Computed values

crystal; space group; theory; formation enthalpy [eV per atom]; experiment
orthorhombic MgZnSiO4; #62; HSEsol; -2.60; -
triclinic InRe7Te8Se8Cl32; #1; HSE06+D3; -0.65; -
rhombohedral Ni5O8; #166; r2SCAN+U; -0.90; -
Ni2Ge; C2/c; DFT-r2SCAN; -0.24; Ni2Ge (Pnma): formation enthalpy -110.1 kJ/mol
tetragonal ScZr4N5; #87; DFT-r2SCAN; -2.01; -
chalcopyrite CuAlSe2; I-42d; r2SCAN+rVV10; -0.74; -
orthorhombic ReOsB3; #58; DFT-r2SCAN; -0.37; -
monoclinic Rb2LaSb4O12F; #12; r2SCAN+rVV10; -2.07; -
monoclinic Si3AsP2; #12; DFT-HSE06; -0.16; -
PrAcAl2O6; R32; DFT-r2SCAN; -3.58; -
cubic Si3As2O9; #217; DFT-r2SCAN; -2.38; -
rhombohedral NiSc8In22TcS48; #146; DFT-r2SCAN; -1.06; -